First-principles data

ordered ScIn$_{2}$Te$_{2.5}$S$_{1.5}$ (Pm) by r²SCAN+D3(BJ) (remark: doubtful: the cell and its end members may not have kept one structure) → ΔE$_{mix}$ vs. R-3m ScIn$_{2}$Te$_{4}$ and R-3m ScIn$_{2}$S$_{4}$ 20.20 meV per atom